{"formula": "reaction Al(EtCp)* → Al* + (EtCp)* on Al/Co-terminated CoAl(110)", "xc": "rev-vdW-DF2", "remark": "DFT didn't follow the whole path", "stretched Al-C bond length in the TS geometry (bond breaking) [angstrom]": 2.63, "ν_imag of the transition state (magnitude, slab frozen) [cm^-1]": 37, "net adsorbate charge at the transition state from Bader analysis [e]": 0.38, "E_ZPE(TS) − E_ZPE(IS) [eV]": -0.12}
{"formula": "layered hexagonal GaN doped with 8.33 cat% Dy, held flat", "case": "fully relaxed, single Ga₄₄Dy₄N₄₈ SQS", "xc": "r2SCAN+rVV10", "remark": "not checked against measurements", "a-axis lattice constant [angstrom]": 3.364, "c-axis lattice constant [angstrom]": 4.713}
{"formula": "rutile tin dioxide", "sg": "#136", "case": "Nb-for-Sn substitution (Nb_{Sn}), defects of charge +1 at 1 × 10²⁰ cm⁻³, no scattering by free electrons or holes", "xc": "PBEsol (partly with r2SCAN force constants) + T-matrix and Boltzmann transport", "remark": "the same calculation in r2SCAN missed its lab check on dopants that give free carriers; the defect's scattering is probably a little low; the change in the bonds probably reaches beyond the atoms calculated", "mean phonon scattering rate at 1.5 THz due solely to defect-induced IFC changes [ns⁻¹]": 0.58, "mean phonon scattering rate at 2 THz due solely to defect-induced IFC changes [ns⁻¹]": 27, "mean phonon scattering rate at 3 THz due solely to defect-induced IFC changes [ns⁻¹]": 36, "mean phonon scattering rate at 4 THz due solely to defect-induced IFC changes [ns⁻¹]": 27, "mean phonon scattering rate at 6 THz due solely to defect-induced IFC changes [ns⁻¹]": 29, "mean phonon scattering rate at 8 THz due solely to defect-induced IFC changes [ns⁻¹]": 79}
{"formula": "MgAlSi", "sg": "#62", "xc": "DFT (PBEsol)", "remark": "not checked against measurements", "Sharvin conductance per unit area through the (111) plane [×10¹⁵ S/m²]": 0.606, "orientation-averaged ballistic conductance per unit area [×10¹⁵ S/m²]": 0.547}
{"formula": "H on O's site in a stack of amorphous Al2O3 between Mo(110) electrodes", "case": "0.9 Å from the electrode's outer plane at interface 1, at a site bonded to 1 Al + 3 Mo, 8.9×10¹³ per cm²", "xc": "LAK", "remark": "one site in one model; the defect moves or rebonds away from this site; includes a wider rearrangement of the stack; not checked against measurements", "formation energy with EF at the electrode Fermi level, relative to H₂ and O₂ molecules [eV]": 3.86}
{"formula": "oxygen adsorption system on fcc copper (110) with one adsorbed atom per cell", "case": "surface unit cell of area 108 Å²", "xc": "DFT (r2SCAN)", "remark": "not checked against measurements", "k∥-conserving fraction of electron reflection": 0.67, "share of reflected electrons that change band": 0.00}
{"formula": "hydrogen interstitial in melt-quenched amorphous InGaZnO₄ (3 K/ps)", "xc": "DFT (r2SCAN)", "remark": "a learned potential made the glass; not checked against measurements; leaves out levels buried in the valence band; some of its traps are shallow in r2SCAN, and may ionise in a larger cell", "standard deviation over sites of the filled Kohn-Sham defect level (charge -1, as a hydroxyl beside two trapped electrons) [eV]": 0.36}
{"formula": "reaction FeO(OH)₂(g) + e⁻ → FeO(OH)⁺(g) + OH⁻(g) + e⁻", "xc": "r2SCAN-D4//ωB97X-D3(BJ)", "remark": "not checked against measurements", "thermochemical reaction threshold ΔE(0 K) [eV]": 10.98}